{"formula": "the aqueous cleavage of the Y-O bond of YF2(H2O)-OY(OH)2(H2O) (a cluster model of Y2O3) by H2O2 (keeping its O-O bond)", "case": "3 further explicit waters, etchant at 1 mol/L, an alternative to the lowest path found, a path on which the metal first binds the new group", "xc": "ωB97M-V/C-PCM//B3LYP-D4", "remark": "this method missed its lab check; the metal has fewer neighbors than in many solids, so may react far more easily than its film; the metal may hold too few waters; ωB97M-V's barriers on metals are below measured ones; forms with a further bridge, which can be much lower, were left out", "Gibbs energy barrier at 25 °C (largest rise from the reactants or any minimum reached first) [kJ/mol]": 55.8}
{"formula": "wet-etch step in which H3PO4 in water breaks the Si-O bond of the SiO2 cluster model SiF3-OSi(OSiH3)3", "case": "plus 3 explicit H2O, etchant conc. 1 M, proceeding associatively", "xc": "PBE0-D3(BJ)/SMD//B3LYP-D4", "remark": "this method missed its lab check", "Gibbs energy barrier at 25 °C (largest rise from the reactants or any minimum reached first) [kJ/mol]": 48.6, "log10 of the Eyring rate per bond in s⁻¹ (25 °C, 1 mol/L of etchant)": 4.3}
{"formula": "cleavage of the Si–O bond in Si(OSiH3)2(CH3)-OSiH3, a molecular model of low-k organosilicate glass, by aqueous H3PO4", "case": "plus 3 explicit H2O, etchant conc. 1 M, proceeding associatively", "xc": "ωB97M-V/C-PCM//B3LYP-D4", "remark": "this method missed its lab check", "Gibbs energy barrier at 25 °C (largest rise from the reactants or any minimum reached first) [kJ/mol]": 95.3, "log10 of the Eyring rate per bond in s⁻¹ (25 °C, 1 mol/L of etchant)": -3.9}
{"formula": "H2PO4⁻ attack on a Si(OSiH3)F2-OSiH3 cluster representing SiO2 with Si–O bond rupture in aqueous medium", "case": "plus 3 explicit H2O, etchant conc. 1 M, proceeding associatively", "xc": "LC-ωPBE-D3(BJ)/SMD//B3LYP-D4", "remark": "this method missed its lab check", "Gibbs energy barrier at 25 °C (largest rise from the reactants or any minimum reached first) [kJ/mol]": 39.0, "log10 of the Eyring rate per bond in s⁻¹ (25 °C, 1 mol/L of etchant)": 6.0}